DFT results

## YRh3B2 (P6/mmm)
DFT-r2SCAN results
shear modulus: 114 GPa
Young's modulus: 293 GPa

## Ca3AlN3 (P2_1/c)
DFT-r2SCAN results
shear modulus: 53 GPa
Young's modulus: 136 GPa

## V2WO8 (Cm)
DFT-r2SCAN results
shear modulus: 49 GPa
Young's modulus: 126 GPa

## ZrMoN2 (P6_3/mmc)
DFT-r2SCAN results
shear modulus: 181 GPa
Young's modulus: 450 GPa